First-principles data

Task: estimate the r2SCAN+rVV10 result for the 189Os Mössbauer effect in OsBr2F2 in Cmmm, orthorhombic.
Answer: isomer shift against a source of ¹⁸⁹Ir (Os) 0.70 mm/s

Task: estimate the r2SCAN shifted to the HSE06 gap result for BaAsO3 in P1, triclinic.
Answer: refractive index at 589 nm (at 46° from a) 1.76, refractive index at 589 nm (at 38° from c) 1.79 and refractive index at 589 nm (at 47° from b) 1.83

Q: What does r²SCAN give for ZrFeSi in P4/nmm?
A: The unscreened plasma energy of free electrons is 3.55 eV, the least unscreened plasma energy over polarisations is 3.37 eV, the lowest plasmon is 18.04 eV, the plasmonic quality −ε1/ε2 at 633 nm is 0.01, the sunlight absorbed by an opaque piece is 46 % and the daylight through a 10 nm film is 29 %.

Task: estimate the r²SCAN result for the Zr-Nb-Au compound ZrNbAu in P4/nmm, tetragonal.
Answer: elastic constant (C11) 210 GPa, elastic constant (C12) 108 GPa, elastic constant (C13) 119 GPa, elastic constant (C33) 232 GPa, elastic constant (C44) 39.5 GPa and elastic constant (C66) 64.2 GPa

Task: estimate the r²SCAN result for Ba2Zn3AlGe4 in P-4m2.
Answer: elastic constant (C11) 99.6 GPa, elastic constant (C12) 49.5 GPa, elastic constant (C13) 35.4 GPa, elastic constant (C33) 108 GPa, elastic constant (C44) 55.6 GPa and elastic constant (C66) 40.5 GPa

Task: estimate the r²SCAN result for Mg2InVO6 (magnesium indium vanadium oxide) in R3, rhombohedral.
Answer: distance to the next valence band 0.00 eV

Task: estimate the r²SCAN result for Fe7PtN2 (iron platinum nitride) in Fm-3m, cubic.
Answer: wavelength (dip in reflectance) 410 nm and reflectance (dip in reflectance) 44 %

Task: estimate the r²SCAN result for K3Cd2Cl2F5 in I4/mmm, tetragonal.
Answer: electron mass (in the ab plane) 0.52 m_e and electron mass (along c) 0.51 m_e

Task: estimate the r²SCAN result for ScCuGe in Pnma.
Answer: permittivity at 633 nm (ε1) 4.4 and permittivity at 633 nm (ε2) 23

Q: What does r2SCAN+rVV10 give for the Rb-Au-Tl-Bi compound Rb3Au2TlBi2 in Pm, monoclinic?
A: The mean electron effective mass is 0.58 electron masses.

Task: estimate the r²SCAN result for Y2Ni7Al12 in P-6.
Answer: mean interband ε2 from 800 to 2500 nm 39

Q: What does r2SCAN+rVV10 give for C26H26Br2CuN6O2S2 in P-1, triclinic?
A: The other spins edge below the valence band top is 0.01 eV and the other spins edge above the conduction band bottom is 1.44 eV.